Task: estimate the PBEsol on rescaled r²SCAN geometries result for an added chlorine atom in amorphous Ti$_{42}$C$_{17}$N$_{41}$ (average over structural realizations, fractional occupancy 0.5 at the lowest-energy site, at equilibrium in an ideal Cl$_{2}$ atmosphere) (remark: not checked against measurements; a site's energy may be too low, if the glass itself settled; a most stable site has a host atom moved to another place, and a lower one may have been missed; a learned potential made the glass).
Answer: log10 of the gas pressure in bar (25 °C) -47.7, log10 of the gas pressure in bar (100 °C) -36.3 and log10 of the gas pressure in bar (400 °C) -16.3

Task: estimate the HSE06 result for a C atom occupying an O lattice site in HZO (space group No. 7) (O site, 2 Hf + 2 Zr neighbours at a mean 2.19 Å, net moment 1 μB at charge +5 and 0 μB at charge +4) (remark: it has rearranged away from the named sites; one charge is never the lowest (negative U); an unsure charge correction; a lower structure may be missing).
Answer: mass-weighted displacement ΔQ between the charge states (+5/+4) 2.35 amu^½ Å and largest displacement of an atom between the charge states (+5/+4) 0.20 Å